DFT results

crystal, space group, method, heat of formation [eV/atom]
layered LiTiO2, R-3m, DFT-r2SCAN, -2.84
Y5B, P21/c, DFT-r2SCAN, -0.14
NbMn2AlC2, P63/mmc, DFT-PBEsol, -0.31
InAlO3, P63/mmc, DFT-r2SCAN, -2.55
ZrTi2O5, C2/c, r2SCAN+U, -3.36
Ta2SiO7, P2/c, r2SCAN+rVV10, -3.07
YCF7, P21, r2SCAN+rVV10, -3.08
GaP3N6, P-1, r2SCAN+rVV10, -0.57
SrYAlTiO6, P21, DFT-r2SCAN, -3.51
Mn3Ni, P4/mmm, DFT-r2SCAN, -0.14
CsCe(BO3)(CO3), P2/c, r2SCAN+rVV10, -2.56
Pb2TiO6, Pbcn, DFT-r2SCAN, -1.74